We ran HSE on ZrNiGa in P6̄2m, hexagonal (at the r2SCAN equilibrium geometry) and found that its ⟨vF⟩ is 5.34 ×10⁵ m/s.
When Ca₂Ir₂Si in C2/c, monoclinic (r2SCAN-optimized geometry with lattice parameters b < c < a) is calculated with HSE, the ⟨vF⟩ is 6.19 ×10⁵ m/s.
We ran HSE on BaPb₃ in R3̄m, rhombohedral (at the r2SCAN equilibrium geometry) and found that its ⟨vF⟩ is 7.77 ×10⁵ m/s.
We ran LAK on tetraberyllium boride (Be₄B) in P4/nmm, tetragonal (at the r2SCAN equilibrium geometry) and found that its ⟨vF⟩ is 12.6 ×10⁵ m/s.
When PdBi in P21/c (r2SCAN structure, axes a < c < b) is calculated with LAK, the ⟨vF⟩ is 7.23 ×10⁵ m/s.
When epsilon-tantalum nitride in P6̄2m, hexagonal (at the r2SCAN equilibrium geometry) is calculated with r2SCAN + SOC, the ⟨vF⟩ is 7.60 ×10⁵ m/s.
We ran HSE on CaPtSb in Pnma (r2SCAN structure, axes b < a < c) and found that its ⟨vF⟩ is 6.90 ×10⁵ m/s.
We ran LAK on A7 phosphorus (at the r2SCAN equilibrium geometry) (remark: without dispersion, so weakly bound layers or chains may lie too far apart) and found that its ⟨vF⟩ is 8.87 ×10⁵ m/s.
We ran r2SCAN + SOC on Hg₂AsF₆ in C2/m, monoclinic (at the r2SCAN equilibrium geometry, lattice constants ordered a < c < b) (remark: without dispersion, so weakly bound layers or chains may lie too far apart) and found that its ⟨vF⟩ is 12.6 ×10⁵ m/s.
We ran r²SCAN on D019 MoRh₃ in P6₃/mmc, hexagonal (at the r2SCAN equilibrium geometry) and found that its ⟨vF⟩ is 4.38 ×10⁵ m/s.
When Pd₃TlH in Pm3̄m, cubic (at the r2SCAN equilibrium geometry) is calculated with GGA-PBEsol, the ⟨vF⟩ is 6.72 ×10⁵ m/s.
When beta-ZrNiH in Cmcm, orthorhombic (at the r2SCAN equilibrium geometry, lattice constants ordered a < c < b) is calculated with r2SCAN + SOC, the ⟨vF⟩ is 4.59 ×10⁵ m/s.
We ran r²SCAN on Ni2Ga3 in P-3m1 (r2SCAN structure) and found that its ⟨vF⟩ is 8.31 ×10⁵ m/s.
We ran GGA-PBEsol on Zr3As2 in Pnma (r2SCAN structure, axes b < c < a) and found that its ⟨vF⟩ is 2.65 ×10⁵ m/s.
When Sc₃P₂ in Pnma, orthorhombic (crystal structure from r2SCAN, cell edges b, a, c in order of increasing length) is calculated with HSE, the ⟨vF⟩ is 3.12 ×10⁵ m/s.
When AgAuTe4 in P2/c (r2SCAN structure, axes b < a < c) is calculated with LAK (remark: without dispersion, so weakly bound layers or chains may lie too far apart; its Fermi surface is small, so slight doping could change this greatly; it has a gap, or nearly one, in some functional, so may be no metal), the ⟨vF⟩ is 2.83 ×10⁵ m/s.
When La3Se4 in I-43d (r2SCAN structure) is calculated with r²SCAN (remark: without dispersion, so weakly bound layers or chains may lie too far apart), the ⟨vF⟩ is 2.14 ×10⁵ m/s.
We ran r²SCAN on alpha-tungsten monoboride (at the r2SCAN equilibrium geometry) and found that its ⟨vF⟩ is 7.45 ×10⁵ m/s.
We ran GGA-PBEsol on PtIn in C2/m, monoclinic (r2SCAN-optimized geometry with lattice parameters b < c < a) and found that its ⟨vF⟩ is 7.35 ×10⁵ m/s.
When YNiSi in Pnma, orthorhombic (crystal structure from r2SCAN, cell edges b, a, c in order of increasing length) is calculated with GGA-PBEsol, the ⟨vF⟩ is 3.62 ×10⁵ m/s.
When YVB₄ in Pbam, orthorhombic (after r2SCAN structural relaxation, unit cell with c < a < b) is calculated with r2SCAN + SOC, the ⟨vF⟩ is 3.00 ×10⁵ m/s.
We ran r²SCAN on La2Rh2In in P4/mbm (r2SCAN structure) and found that its ⟨vF⟩ is 3.84 ×10⁵ m/s.
We ran r²SCAN on Sc₃Cu₄Ge₄ in Immm, orthorhombic (crystal structure from r²SCAN, cell edges a, b, c in order of increasing length) and found that its ⟨vF⟩ is 5.96 ×10⁵ m/s.
When Ca₂Pt₂In in C2/c, monoclinic (r2SCAN-optimized geometry with lattice parameters b < c < a) is calculated with HSE, the ⟨vF⟩ is 6.21 ×10⁵ m/s.
When D022 vanadium trialuminide (at the r2SCAN equilibrium geometry) is calculated with HSE (remark: its Fermi surface is small, so slight doping could change this greatly), the ⟨vF⟩ is 3.44 ×10⁵ m/s.
When Re₂C in P6₃/mmc, hexagonal (at the r2SCAN equilibrium geometry) is calculated with GGA-PBEsol, the ⟨vF⟩ is 8.26 ×10⁵ m/s.
When calcium nickel nitride (CaNiN) in P4₂/mmc, tetragonal (at the r2SCAN equilibrium geometry) is calculated with GGA-PBEsol, the ⟨vF⟩ is 4.50 ×10⁵ m/s.
We ran GGA-PBEsol on YZnAl in P6₃/mmc, hexagonal (at the r2SCAN equilibrium geometry) and found that its ⟨vF⟩ is 5.14 ×10⁵ m/s.
We ran r2SCAN + SOC on SrPd2Sb2 in P4/nmm (r2SCAN structure) and found that its ⟨vF⟩ is 6.03 ×10⁵ m/s.
When SrNbO₃ in Pnma, orthorhombic (at the r2SCAN equilibrium geometry, lattice constants ordered a < c < b) is calculated with r²SCAN, the ⟨vF⟩ is 6.57 ×10⁵ m/s.
When CuAu-type MgIn (at the r2SCAN equilibrium geometry) is calculated with r2SCAN + SOC, the ⟨vF⟩ is 15.0 ×10⁵ m/s.
When Nb₅Pd₄P₄ in I4/m, tetragonal (at the r2SCAN equilibrium geometry) is calculated with HSE, the ⟨vF⟩ is 3.98 ×10⁵ m/s.